Calculated properties

LDA predicts that tetragonal CuPtCo2 [#99] (remark: without LO-TO splitting) has a highest phonon wavenumber at q = 0 (without LO–TO splitting) of 288 cm^-1.
PBEsol gives monoclinic TaGaSrO5 [#15] (uniaxially strained by -1.5% along [010]) an average electron effective mass of 0.69 m0.
r2SCAN predicts that monoclinic GaInB4As6 [#8] (uniaxially strained by -1% along [001]) has a strain energy E_s of 1.114 meV/atom and a uniaxial stress (tension positive) of -2.054 GPa.
PBEsol gives tetragonal CuFe2Ta3 [#123] a ρ_calc of 13.97 g/cm^3, a mean nearest-neighbour distance of 2.634 angstrom, a unit cell dimension a of 3.059 angstrom, a lattice constant c of 9.121 angstrom and an average distance from the Ta site to its first coordination shell of 2.784 angstrom.